DFT results

TiTeSe2O8 (space group Aem2) by r2SCAN+rVV10 → net magnetic moment μ 0.00 μ_B/atom
trigonal CaSiTeO6 (space group P312, no. 149), (2-1-12) surface plane by r2SCAN → surface energy 1.19 J/m2
rhombohedral CsK2Ag3P2 (space group R-3m, no. 166) by r2SCAN+rVV10 → net magnetic moment μ 0.00 μ_B/atom
ZnCo3S4 (space group I-42m) by r2SCAN → largest atom-resolved magnetic moment 2.24 μ_B, μ_0M 0.00 T, ferromagnetic stabilization energy relative to the lowest competing magnetic order -161 meV per magnetic atom
ScRhSe3 (space group R3c), temperature: 600, bands: hse06 by Boltzmann transport with scattering in proportion to the density of states (r2SCAN's bands fitted to HSE06's, with spin-orbit coupling) → thermoelectric power of the undoped compound at 600 K, with relaxation time inversely proportional to the density of states 264 μV K⁻¹
hexagonal ScZrInN (space group P63mc, no. 186) by r2SCAN → electron-phonon resistivity at 300 K 15.2 μΩ cm
rhombohedral AgInSe2 (space group R3m, no. 160) by r2SCAN+rVV10 → elastic shear modulus 11 GPa, modulus of elasticity 32 GPa
cubic ThFe4Sb12 (space group Im-3, no. 204), (100) surface plane, no spin by r2SCAN (remark: may be polar) → surface energy 0.96 J/m2
Lu3SiSe2 (space group Immm), (130) surface by r2SCAN → WF 3.07 eV
tetragonal Zr13Re2 (space group I4/m, no. 87) by r2SCAN → calculated electronic band gap 0.00 eV
triclinic FeVO4 (space group P-1, no. 2) by HSE06, on the structure from r2SCAN+U → electronic dielectric constant 6.91
hexagonal HfTe (space group P-6m2, no. 187), (10-11) surface plane by r2SCAN → surface energy 1.06 J/m2
Na2TlW2Mo2O12 (space group Cm) by r2SCAN (remark: the magnetic order is undecided) → largest atom-resolved magnetic moment 0.68 μ_B, μ_0M 0.13 T, ferromagnetic stabilization energy relative to the lowest competing magnetic order 2 meV per magnetic atom
Gd2MnAl3 (space group P63/mmc) by r2SCAN → ρ_calc 6.09 g/cc, E_hull (compound itself excluded from the hull) -51 meV/atom, crystal binding energy relative to isolated atoms 4.18 eV per atom, D(E_F) 0.31 per eV per atom
tetragonal LiAuGa2Te4 (space group I-42m, no. 121) by r2SCAN+rVV10 → average volume per atom 29.1 Å^3/atom
cubic Ti3ZnN (space group Pm-3m, no. 221) by PBEsol → incompressibility 176 GPa
cubic ordered Hf0.25Ti0.75N (space group Pm-3m, no. 221) by r2SCAN → ρ_calc 7.76 g/cc, E_hull (compound itself excluded from the hull) 38 meV/atom, crystal binding energy relative to isolated atoms 6.86 eV per atom, D(E_F) 0.41 per eV per atom
monoclinic ZnSn2Br6 (space group Cm, no. 8) by Meep, on r2SCAN with the gap of HSE06 → extinction ratio of the wire grid at 193 nm 21.2 dB, WGP transmittance at 193 nm 27 %
tetragonal TaNi2Pt (space group I4/mmm, no. 139) by r2SCAN → formation energy per atom -0.48 eV per atom
trigonal VO(BO3) (space group P3, no. 143) by r2SCAN+U → ρ_calc 1.93 g/cc, E_hull (compound itself excluded from the hull) 71 meV/atom
triclinic Rb4Re2O9 (space group P1, no. 1) by r2SCAN → average volume per atom 20.3 Å^3/atom
cubic Hg4Sb2ONF12 (space group F-43m, no. 216) by r2SCAN+rVV10 → ρ_calc 7.65 g/cc, E_hull (compound itself excluded from the hull) 104 meV/atom, crystal binding energy relative to isolated atoms 3.14 eV per atom, D(E_F) 0.08 per eV per atom
orthorhombic Zn3Si2O7 (space group C2221, no. 20) by r2SCAN → ρ_calc 4.08 g/cc, E_hull (compound itself excluded from the hull) 50 meV/atom, crystal binding energy relative to isolated atoms 5.11 eV per atom
tetragonal TiCuAl4 (space group I4/mmm, no. 139) by r2SCAN → electron-phonon resistivity at 300 K 16.0 μΩ cm
tetragonal SiO2 (space group P42/n, no. 86) by HSE06 → calculated electronic band gap 7.40 eV [lab value: SiO2 (phase not stated): band gap 8.8 eV]
cubic Li8NiPd3Si4 (space group P-43m, no. 215) by r2SCAN → elastic shear modulus 50 GPa, modulus of elasticity 126 GPa
rhombohedral Ga3SiO6 (space group R-3, no. 148) by r2SCAN → hyperbolic bandwidth 0.41 eV, C*_ab 58, CIE 1976 lightness (L*) 48, CIELAB red–green component 37, CIE 1976 colour parameter b* 44, flat-surface solar absorptance 60 %
cubic ErZr3Ru4 (space group Im-3m, no. 229), (211) surface plane by r2SCAN+U → surface energy 2.37 J/m2
LiNbIr8 (space group Cm) by r2SCAN → formation energy per atom -0.29 eV per atom
tetragonal CuBeAuSnTe4 (space group I-4, no. 82), temperature: 300 by r2SCAN+rVV10 (remark: without scattering by electrons) → highest principal lattice thermal conductivity (LTC) at 300 K from an r2SCAN phonon BTE calculation 1.75 W/m·K, direction-averaged phonon thermal conductivity of the isotopically pure crystal at 300 K from the Boltzmann transport equation with r2SCAN 1.65 W/m·K, a-axis lattice thermal conductivity at 300 K (r2SCAN, phonon BTE) 1.75 W/m·K, κ_L along b at 300 K (r2SCAN, phonon BTE) 1.75 W/m·K, lattice thermal conductivity along the c axis at 300 K (BTE, r2SCAN) 1.41 W/m·K
hexagonal InTiS2 (space group P63/mmc, no. 194) by r2SCAN → formation energy per atom -1.15 eV per atom
Zr4Mo (space group P-1) by r2SCAN → ⟨ε_2^inter⟩ (λ = 800–2500 nm) 56.1, average 700–1350 nm optical absorption per particle volume for a small spherical nanoparticle in water 4.2 μm² per μm³, average 400–700 nm optical absorption per particle volume for a small spherical nanoparticle in water 13.4 μm² per μm³